DFT results

Within PBE, Rb₂CuSbCl₆ (P-3m1) is found to have a theoretical min. direct gap of 1.875 eV.
Al2SeS (P3m1) (on the lattice of Ga2SeS) was studied in HSE06@PBE, where its theoretical min. direct gap equals 2.875 eV.
ScIn3O6 (R3) (+1.6% biaxial strain in the (0001) plane) was studied in PBE0, where its theoretical min. direct gap equals 4.170 eV.
Within PBE, LiF (-0.5% biaxial strain in the (001) plane) is found to have a theoretical min. direct gap of 8.946 eV. Measurements on unstrained LiF (Fm-3m) find a band gap of 14.0 eV (approximate value).